{"formula": "BeOsSi", "sg": "I4mm", "case": "(100) slab, film 8.9 angstroms in thickness", "xc": "PET-OMat-S+D3(BJ) (machine-learned potential)", "surface energy σ [J/m^2]": 3.45}
{"formula": "fergusonite lutetium niobate", "case": "(110) slab, film 9.3 angstroms in thickness", "xc": "MACE-MPA-0 (machine-learned potential)", "surface energy σ [J/m^2]": 1.10}